Calculated properties

rev-vdW-DF2 run on PtTi2H2 in I4/mmm finished: formation energy from the elements = -0.66 eV/atom
HSE run on GaNd3O6 in Cmc2_1 finished: formation energy from the elements = -3.14 eV/atom
r2SCAN+rVV10 run on CsCaBi in P4/nmm finished: magnetic moment = 0.00 μB/atom
r²SCAN run on FeAgCsF6 in C2/c finished: maximum altermagnetic spin splitting = 0.19 eV, average altermagnetic spin splitting = 0.039 eV
r2SCAN+U run on Fe9Co3O16 in P2 finished: magnetic moment = 0.46 μB/atom
r2SCANh run on Bi2Ca2Ba in P-3m1 finished: computed direct band gap = 2.07 eV, computed E_g^SOC = 1.45 eV, crystallographic density D_x = 5.18 g/cm3, decomposition energy (negative if stable) = -38 meV atom⁻¹
r²SCAN run on Mn2WB2 in P4_2/mnm finished: r²SCAN magnetocrystalline anisotropy field = -10.0 T, κ (magnetic hardness, r2SCAN) = 0.00, magnetic energy product limit calculated with r²SCAN = 0 kJ/m³, magnetisation μ_0M computed with the r²SCAN functional = 1.00 T
r2SCAN+U run on MnCs2Cl6 in Fm-3m finished: formation energy from the elements = -1.68 eV/atom